* 4H-carborundum, defect pair of a substitutional B impurity at the Si site and a substitutional Mg impurity at the Si site (BSi–MgSi), in its lowest form at each charge: HSE06 (remark: the spin is unsure; not checked against measurements) relaxation volume ΔV$_{rel}$ of the -1 charge state, Fermi energy at the valence band edge 0.9 Å^3, defect relaxation volume in charge state -1 at E$_F$ = E$_{CBM}$ 0.6 Å^3, linear strain dependence of the formation energy under in-plane biaxial tension on (001), defect charge -1, Fermi level pinned at the valence band edge 39 meV/%, strain sensitivity of the defect formation energy under [100] uniaxial tensile stress, signed minimum over orientations (q = -1, Fermi level at VBM) 4 meV/%, strain coefficient of the formation energy (tension positive) for uniaxial loading along [100] with free lateral relaxation, most positive over orientations, charge -1, Fermi level at E$_V$ 36 meV/%
* monoclinic hafnium dioxide, defect pair of a substitutional Ba impurity at the Hf site and a vacancy on the O sublattice (BaHf–VO), in its lowest form at each charge: HSE06 (remark: not checked against measurements) relaxation volume ΔV$_{rel}$ of the -2 charge state, Fermi energy at the valence band edge 13.7 Å^3, defect relaxation volume in charge state -2 at E$_F$ = E$_{CBM}$ 13.6 Å^3, linear strain dependence of the formation energy under in-plane biaxial tension on (001), defect charge -2, Fermi level pinned at the valence band edge -359 meV/%, strain derivative of the defect formation energy under uniaxial tension along [100], charge state -2, Fermi level at the VBM -141 meV/%
* α-Al2O3 (R-3c), N on O's site next to Si on Al's site, in its lowest form at each charge: HSE06 (remark: not checked against measurements) relaxation volume ΔV$_{rel}$ of the -2 charge state, Fermi energy at the valence band edge 12.4 Å^3, defect relaxation volume in charge state -2 at E$_F$ = E$_{CBM}$ -4.0 Å^3, linear strain dependence of the formation energy under in-plane biaxial tension on (001), defect charge -2, Fermi level pinned at the valence band edge -531 meV/%, strain sensitivity of the defect formation energy under [100] uniaxial tensile stress, signed minimum over orientations (q = -2, Fermi level at VBM) -195 meV/%, strain coefficient of the formation energy (tension positive) for uniaxial loading along [100] with free lateral relaxation, most positive over orientations, charge -2, Fermi level at E$_V$ -174 meV/%